Calculations on a C atom (in a molecule with no bond to the surface; bonded to 2 H, N and C) of intact adsorbed (3-aminopropyl)triethoxysilane on amorphous SiO2 with 4.1 Si-CH3 per nm² (coverage 0.69 per nm²) with PBEsol ΔSCF on r2SCAN+rVV10 geometries (remark: its lab check passed, but had no case like this; one small patch, and a learned potential made the glass) yield a BE(C 1s) relative to E_vac of the surface prior to adsorption (single-line experimental calibration) of 289.92 eV.